## B_Si near the HfO<sub>2</sub>/Si(001) interface, 0.0 Å into the amorphous HfO2 from interface 1, the upper (001) face of Si against HfO2
r2SCAN results
remark: one site in one model; a metastable level in HSE06; the same calculation in HSE06 missed its lab check
thermodynamic charge-state transition energy (0/-1) from the top of the silicon valence band: 0.23 eV

## amorphous ternary oxide containing gallium and zinc in a mole ratio of 1 to 5, Zn atom (bonded to 3 O; to 4 O without the defect; 2.75 Å from the defect) at an O vacancy (charge 0; the missing O was bonded to 1 Ga and 3 Zn; nearest metals Ga at 1.6 Å, Zn at 1.7 Å, Zn at 2.6 Å, Zn at 2.8 Å and Ga at 3.2 Å)
r2SCAN results
remark: such values missed their lab check; a learned potential made the glass
⁶⁷Zn quadrupolar coupling constant C_Q: 58.8 MHz
quadrupole asymmetry parameter η: 0.33

## nonpolar orthorhombic Pbcn HfO<sub>2</sub> co-doped with 6.25% La on the cation sublattice and 3.12% H on the anion sublattice, stress-free, one quasi-random Hf30La2O62H2 cell
r2SCAN results
remark: not checked against measurements
shortest lattice parameter of the pseudocubic cell: 4.954 Å
b<sub>pc</sub> (a<sub>pc</sub> ≤ b<sub>pc</sub> ≤ c<sub>pc</sub>): 5.238 Å
longest pseudocubic lattice constant: 5.737 Å

## gas-phase reaction Rh(hfac)(CO) + CH<sub>3</sub>CH<sub>2</sub>I → Rh(C<sub>2</sub>H<sub>5</sub>)(hfac)I(CO), hfac: hexafluoroacetylacetonate
PBE0-D3(BJ)//ωB97X-D3(BJ) results
remark: the same calculation in ωB97M-V missed its lab check on activation energies; backside and radical paths weren't searched
enthalpy of activation at 298 K (singlet pathway, from separated reactants): -52.0 kJ mol⁻¹

## amorphous ternary oxide containing gallium and zinc in a mole ratio of 2 to 1, O atom (bonded to 3 Ga; 3.49 Å from the defect) at interstitial H (charge +1; as a hydroxyl; nearest metals Zn at 2.4 Å, Ga at 2.4 Å, Ga at 2.5 Å, Zn at 2.6 Å and Ga at 2.7 Å)
HSE06 on r2SCAN geometries results
remark: such values missed their lab check; a learned potential made the glass
¹⁷O quadrupole coupling constant (C_Q): 3.79 MHz

## amorphous ternary oxide containing indium and gallium in a mole ratio of 1 to 1, 22 non-hydroxyl O atoms (those within 4 Å of the defect) at an O vacancy holding two H (charge +2; as one H on metal and a hydroxyl; the missing O was bonded to 3 Ga; nearest metals Ga at 1.9 Å, Ga at 2.0 Å, Ga at 2.4 Å, In at 3.3 Å and Ga at 3.3 Å)
r2SCAN results
remark: not checked against measurements; a learned potential made the glass; without the cell's charged background, about 0.2 eV higher per unit of positive charge
average defect-induced change in the initial-state O 1s binding energy of the same atoms: 0.16 eV

## polar orthorhombic (Pca21) HfO<sub>2</sub> with Se on 6.25% of the anion sites, stress-free, Hf32O60Se4 cell, single domain, axis 1 the long one and 3 along the polarization as counted from fluorite
r2SCAN results
remark: not checked against measurements
elastic tensor component C<sub>11</sub>: 336 GPa
elastic tensor component C<sub>22</sub>: 311 GPa
elastic tensor component C<sub>33</sub>: 322 GPa
elastic tensor component C<sub>23</sub>: 129 GPa
elastic tensor component C<sub>13</sub>: 104 GPa
elastic tensor component C<sub>12</sub>: 176 GPa

## the gas-phase ion-pair formation e⁻ + SeMe(OtBu) → Se(OtBu)⁻ + CH3⁺ + e⁻
ωB97M-V//ωB97X-D3(BJ) results
remark: not checked against measurements
thermochemical onset at 0 K: 10.46 eV

## near-interfacial interstitial C in a stack of nitrided SiO<sub>2</sub> on the polar faces of 4H-SiC, 5.4 Å into the 4H-SiC from interface 2, the C face, (000-1), of 4H-SiC against nitrided SiO2, bonded to 1 C + 2 Si at charge +2, bonded to 4 Si at charge -2
TASK results
remark: one site in one model; shallow levels aren't counted; the defect moves or rebonds away from this site; its depth differs with its charge
stable charge state q at E<sub>F</sub> = E<sub>V</sub> (4H-SiC): 2 e
q(E<sub>F</sub> = E<sub>C</sub>), 4H-SiC: -2 e

## Ni<sub>3</sub>Sn<sub>4</sub> intermetallic [C2/m], Ni3Sn4-type structure, axes b < c < a, β = 105°, in shear on (010) along [001], other stresses relaxed
RPBE results
true (Cauchy) shear stress when sheared by 1.4%: 0.69 GPa
true (Cauchy) shear stress when sheared by 3.5%: 1.68 GPa
true (Cauchy) shear stress when sheared by 7%: 3.26 GPa
true (Cauchy) shear stress when sheared by 10.5%: 4.62 GPa
true (Cauchy) shear stress when sheared by 14%: 5.67 GPa
true (Cauchy) shear stress when sheared by 17.5%: 6.31 GPa

## hydroxylated (001)-oriented monoclinic ZrO<sub>2</sub> with 7.5 bridging OH nm⁻², plus 3.7 adsorbed HF nm⁻², 1.07 nm² cell
r2SCAN+rVV10 results
remark: from a provisional projection
initial-state average ICOHP of the back bonds to O left unbroken, for surface Zr that gains 1 added F neighbours: -4.60 eV
mean ICOHP of the intact Zr–O back bonds after modification, for surface Zr bonded to 1 added F: -3.90 eV

## amorphous oxide with a metal composition of In:Ga:Zn = 2:1:1, Ga atom (bonded to 4 O at 1.81 to 1.89 Å), defect-free, quenched sample 8
r2SCAN with semicore states results
remark: such values missed their lab check; a learned potential made the glass
C_Q(⁷¹Ga): -28.0 MHz

## HfO2 [Pca21], C on O's site next to Sr on Hf's site, in its lowest form at each charge
HSE06 results
remark: the supercell may bias an open shell's anisotropy; not checked against measurements
(+1/0) charge transition level above the VBM at -1.5% hydrostatic volume change: 3.334 eV
ε(+1/0) − E<sub>VBM</sub> at -2% biaxial (001) strain: 3.216 eV
(+1/0) charge transition level above the VBM at -1% strain under uniaxial stress along [100]: 3.283 eV

## HI adsorbed on Mo(321) precovered with 5.4 I per nm², 1.11 nm² cell
r2SCAN+rVV10//rev-vdW-DF2 results
remark: the same calculation in rev-vdW-DF2 missed its lab check on clean surfaces
adsorption energy E<sub>ads</sub> (negative = bound): -0.30 eV

## rhombohedral BaTiO<sub>3</sub>, Pd incorporated on the Ti sublattice (Pd<sub>Ti</sub>)
HSE06 results
remark: this charge state isn't settled
nearest-neighbour Pd–O distance, charge state +2: 1.97 Å
displacement of Pd from the lattice site in charge state +2: 0.17 Å
nearest-neighbour Pd–O distance, charge state 0: 1.98 Å
displacement of Pd from the lattice site in charge state 0: 0.18 Å
nearest-neighbour Pd–O distance, charge state -2: 2.18 Å
displacement of Pd from the lattice site in charge state -2: 0.15 Å

## interstitial H in amorphous In-Ga-Sn-Zn oxide (In:Ga:Sn:Zn = 2:1:1:2), 145-atom sample no. 1
HISS + transition-state theory with r2SCAN prefactors results
remark: a learned potential made the glass; the activation energy is too high, to judge by measurements on In-Ga-Zn oxides
log10 diffusion coefficient (cm²/s) of the defect with charge +1 at T = 100 °C: -21.5
log10 diffusion coefficient (cm²/s) of the defect with charge +1 at T = 200 °C: -17.2
log10 diffusion coefficient (cm²/s) of the defect with charge +1 at T = 300 °C: -14.4
log10 diffusion coefficient (cm²/s) of the defect with charge +1 at T = 400 °C: -12.4

## extra H atom at an interstitial site near the amorphous La<sub>2</sub>O<sub>3</sub>/amorphous SiO<sub>2</sub> interface, 3.5 Å into the amorphous SiO2 from interface 2, bonded to 1 O at charge +1, bonded to 1 Si at charge -1, Fermi level at the VBM of amorphous La2O3, against H2 molecules
HSE06 results
remark: one site in one model; its depth differs with its charge; not checked against measurements
E^f (q = -1): 4.02 eV

## MgO [Fm-3m], Mn on Mg's site, net spin 4 μB at charge +1 and 5 μB at charge 0
HSE06 results
transition level ε(+/0) measured from the VBM: 2.66 eV
transition level ε(+/0) measured down from the CBM: 3.88 eV

## a free-standing (0001) film of 6 cation layers cut from hexagonal (P-3m1) La2O3, indexed on a 3.9 × 3.9 × 6.1 Å cell, 2×2 cell, bare, doped with 2 N for O and 1 O vacancy per 53 Å² cell, dopants in the outermost cation layer
one-shot HSE06 on r2SCAN+rVV10 orbitals and geometries results
remark: the same calculation in r2SCAN+rVV10 missed its lab check
energy of segregation from the center of the slab (negative if exothermic): -0.208 eV per N

## amorphous Ga-Zn oxide (Ga:Zn = 1:1), O atom (bonded to 2 Ga and 1 Zn; 3.68 Å from the defect) at an O vacancy holding two H (charge 0; as two H on metals; the missing O was bonded to 2 Ga and 1 Zn; nearest metals Ga at 1.7 Å, Ga at 2.9 Å, Ga at 3.1 Å, Zn at 3.6 Å and Ga at 3.7 Å)
HSE06 on r2SCAN geometries results
remark: such values missed their lab check; a learned potential made the glass; includes a lasting rearrangement of the glass
¹⁷O quadrupole coupling constant (C_Q): 5.18 MHz

## Cu(Me-amd)(g) + CH<sub>3</sub>(g) → Cu(CH<sub>3</sub>NC(CH<sub>3</sub>)NCH<sub>2</sub>)(g) + CH<sub>4</sub>(g), Me-amd: N,N'-dimethylacetamidinate
transition-state theory with Eckart tunneling on ωB97M-V//ωB97X-D3(BJ) results
remark: not checked against measurements; overstated, as the saddle lies below the reactants
log10 of the fraction of collisions leading to reaction at 100 °C (high-pressure limit): -1.9
log10 of the fraction of collisions leading to reaction at 200 °C (high-pressure limit): -2.5
log10 of the fraction of collisions leading to reaction at 300 °C (high-pressure limit): -2.9
log10 of the fraction of collisions leading to reaction at 400 °C (high-pressure limit): -3.1

## gaseous Mg(allyl), name: (allyl)magnesium
G0W0@ωB97X-D3(BJ)//ωB97X-D3(BJ) results
remark: not checked against measurements
ionization energy of occupied level 1, counted from the highest, degenerate levels grouped: 7.0 eV
ionization energy of occupied level 2, counted from the highest, degenerate levels grouped: 7.7 eV
ionization energy of occupied level 3, counted from the highest, degenerate levels grouped: 11.7 eV
ionization energy of occupied level 4, counted from the highest, degenerate levels grouped: 12.0 eV
ionization energy of occupied level 5, counted from the highest, degenerate levels grouped: 12.8 eV
ionization energy of occupied level 6, counted from the highest, degenerate levels grouped: 13.3 eV

## bare rutile TiO2(110), O atom (in C2H3O2; bonded to C, and to Ti of the surface; one of 2 alike) of reacted acetic acid (split into C2H3O2 (on Ti) and H (on O)), coverage 0.87 per nm²
PBEsol ΔSCF on r2SCAN+rVV10 geometries results
remark: other products may be lower
binding energy E<sub>b</sub> of the oxygen 1s level with respect to the vacuum level of the surface without adsorbates (calibrated to one measured line): 537.86 eV
binding energy offset of the oxygen 1s photoemission peak from the substrate's own peak: 1.74 eV

## MoP [P-6m2], Na migration by the vacancy mechanism, on Mo's site, paired with a vacancy of Mo, rich limits set by the pure elements or spontaneous vacancies, ignoring other compounds
PBEsol on r2SCAN geometries results
remark: the same calculation in r2SCAN missed its lab check; a structure wasn't relaxed in its final electronic state; diffusion in real samples may be far faster
E<sub>a</sub> for diffusion, equilibrium c<sub>v</sub>, Mo-rich: 6.26 eV
E<sub>a</sub> for diffusion, equilibrium c<sub>v</sub>, P-rich: 4.74 eV